monoclinic hafnium(IV) oxide, complex formed by a F substitutional on O and a Mg substitutional on Hf, in its lowest form at each charge by DFT-HSE06 (remark: not checked against measurements) → Ω_rel for q = -1 with EF at the valence-band maximum 0.4 Å3, relaxation volume in charge state -1 with the Fermi level at the conduction band minimum 0.3 Å3, biaxial strain coefficient of the formation energy ((001) plane, tensile strain positive) in charge state -1, Fermi energy at the valence-band maximum -9 meV/%, ∂E_form/∂ε for [100] uniaxial loading with free lateral relaxation, tensile strain positive, charge -1, Fermi energy at the VBM -46 meV/%
β-gallium sesquioxide [C2/m], Li at an interstitial site, in the lowest form on its migration path by DFT-HSE06 (remark: not checked against measurements) → Ω_rel for q = +1 with EF at the valence-band maximum 5.6 Å3, relaxation volume in charge state +1 with the Fermi level at the conduction band minimum 13.0 Å3
monoclinic ZrO2 [P21/c], Ge on Zr's site, in its lowest form at each charge by DFT-HSE06 (remark: not checked against measurements) → Ω_rel for q = -2 with EF at the valence-band maximum 8.8 Å3, relaxation volume in charge state -2 with the Fermi level at the conduction band minimum 10.0 Å3, biaxial strain coefficient of the formation energy ((001) plane, tensile strain positive) in charge state -2, Fermi energy at the valence-band maximum -194 meV/%, ∂E_form/∂ε for [100] uniaxial loading with free lateral relaxation, tensile strain positive, charge -2, Fermi energy at the VBM -130 meV/%
InGaZnO4 [P2/m], Ir on Ga's site, with its cations ordered, in its lowest form at each charge by DFT-HSE06 (remark: not checked against measurements) → relaxation volume in charge state 0 5.8 Å3